Within PBEsol+U, AgCuGa2O4 (space group P-6m2) is found to have a static dielectric constant of 10.5.
FrHPd (space group Cmcm, No. 63) was studied in r2SCAN+rVV10 (remark: doubtful), where its hole effective mass mh* harmonically averaged over directions equals 1.428 mₑ.
As₂Mg₂PSbSi₂ (space group C2, No. 5) (-3% biaxial strain in the (001) plane) was studied in r²SCAN, where its frequency of the lowest Γ-point optical mode (negative values denote imaginary frequencies) equals 73.77 cm-1.
Within LDA, Ba₂NSbZn (space group P4/mmm, No. 123) is found to have an electronic DOS in a window of about ±0.2 eV centered on the Fermi energy of 0.511 states/eV per atom.
Within PBEsol, Ba₂S₄Sn (space group Ama2, No. 40) is found to have a direction-averaged optical dielectric constant of 5.369 and a n_avg (long-wavelength limit, mean over directions) of 2.317.
GeMg₄Mn₄Si₂Sn (space group I4mm, No. 107) was studied in PBEsol+SOC, where its total magnetic moment per atom equals 0.77 μB per atom.
RbK2ReO4 (space group I-4) (+1.6% biaxial strain in the (001) plane, other dimensions held) was studied in PBEsol (remark: without LO-TO splitting), where its maximum zone-center phonon frequency (no LO-TO splitting) equals 842 cm-1.
BGaP₄Y₂ (space group Pm, No. 6) was studied in r²SCAN, where its frequency of the lowest Γ-point optical mode (negative values denote imaginary frequencies) equals -139.7 cm-1.
Hf₂MoPd (space group P4/mmm, No. 123) was studied in MACE-MPA-0 (machine-learned potential) (remark: without LO-TO splitting), where its maximum zone-center phonon frequency (no LO-TO splitting) equals 172 cm-1.
Within HSE06, BaPdF6 (space group Fm-3m) is found to have a density ρ of 3.337 g/cm3, a mean nearest-neighbour (NN) spacing of 1.984 Å, a unit-cell parameter a of 8.929 Å and a Ba-site bond length averaged over the 6 nearest neighbours of 2.564 Å.
VNi5 (space group Cmmm) was studied in r²SCAN, where its frequency of the lowest Γ-point optical mode (negative values denote imaginary frequencies) equals 181.3 cm-1.
Within rSCAN, LuO₂SSc (space group P4mm, No. 99) (on the lattice of LaScO2S) is found to have a calculated lowest direct bandgap of 3.430 eV.
GeOTi₂ (space group R3m, No. 160) was studied in PBEsol+DMFT, where its maximum dynamically screened moment of a d shell in the paramagnetic state equals 0.197 Bohr magnetons, its largest equal-time local magnetic moment of any d shell equals 1.602 Bohr magnetons and its mass enhancement factor equals 1.250.
Within BLYP, F₆NaRu (space group R3̄, No. 148) (remark: without LO-TO splitting) is found to have a maximum zone-center phonon frequency (no LO-TO splitting) of 621 cm-1.
VWIrCu (space group Pmmm) was studied in PET-OMat-S (machine-learned potential) (remark: without LO-TO splitting), where its maximum zone-center phonon frequency (no LO-TO splitting) equals 264 cm-1.
rhombohedral potassium niobium oxide (-1.5% uniaxial strain along [1-100]) was studied in r²SCAN, where its static dielectric constant equals 83.2. In the lab, unstrained KNbO3 (Amm2) shows a static permittivity of 700 (293 K, approximate value).
Within PET-OMat-S (machine-learned potential), AsIn₄PSb₂ (space group Cm, No. 8) (+2.4% shear strain between [010] and [100]) is found to have a strain energy per atom of 1.084 meV atom⁻¹ and a shearing stress (τ) of 0.436 GPa.
Within PBEsol, Cu₆Ti₂W (space group P6/mmm, No. 191) is found to have an electronic DOS in a window of about ±0.2 eV centered on the Fermi energy of 0.373 states/eV per atom, a Hill-averaged shear modulus GH of 84.65 GPa, a modulus of elasticity (Hill average) of 219.5 GPa, a stiffness matrix element C11 of 330.2 GPa, a stiffness matrix element C12 of 120.2 GPa and a stiffness matrix element C13 of 92.94 GPa.
Within r2SCAN+rVV10, BaO₄Pb₃ (space group I4mm, No. 107) (+0.75% uniaxial strain along [100]) is found to have a calculated lowest direct bandgap of 2.193 eV.
Within LDA, GeS₃Se₃Sn₂ (space group R3, No. 146) (remark: doubtful: it includes the strain energy of another functional's geometry) is found to have an E_form of -0.34 eV atom⁻¹.
MgAuCuSn (space group F-43m) (on the lattice of MgNiCuSn) was studied in PET-OMat-S (machine-learned potential) (remark: without LO-TO splitting), where its maximum zone-center phonon frequency (no LO-TO splitting) equals 279 cm-1.
CdN₂Si (space group R3̄m, No. 166) was studied in PET-OMat-S (machine-learned potential), where its V/N equals 16.0 Å³/atom.
W2SeS2Te (space group Cm) (+1% uniaxial strain along [001]) was studied in rVV10, where its strain energy per atom equals 1.100 meV atom⁻¹ and its uniaxial stress σ (positive in tension) equals 1.637 GPa.
AlAsGaSb (space group Pmc2₁, No. 26) was studied in r²SCAN, where its V/N equals 25.9 Å³/atom.
Within PBEsol, CaFe₂Ir₂Sn₄Sr (space group C222, No. 21) (remark: not the ground state; without LO-TO splitting) is found to have a maximum zone-center phonon frequency (no LO-TO splitting) of 223 cm-1.
AsGeMgP (space group I2₁2₁2₁, No. 24) (on the lattice of MgSnPAs) was studied in r²SCAN, where its mean nearest-neighbour (NN) spacing equals 2.513 Å and its Ge-site bond length averaged over the 4 nearest neighbours equals 2.477 Å.
BaSrCa2S4 (space group Cmmm) was studied in r²SCAN, where its static dielectric constant equals 15.7.
Ti2VAlC2 (space group P3m1) was studied in HSE06, where its calculated band gap equals 0.00 eV.
Cd₄SSe₂Te (space group R3m, No. 160) was studied in HISS+SOC, where its calculated band gap equals 0.00 eV.
Mo₃TaW₂ (space group P4/mmm, No. 123) was studied in LDA+SOC, where its electronic DOS in a window of about ±0.2 eV centered on the Fermi energy equals 0.499 states/eV per atom.
CoGe₂IrLu (space group I4̄m2, No. 119) (-1.5% biaxial strain in the (001) plane) was studied in rev-vdW-DF2, where its V/N equals 16.2 Å³/atom.
NiPdV₄ (space group P2/m, No. 10) was studied in PBEsol, where its V/N equals 12.7 Å³/atom.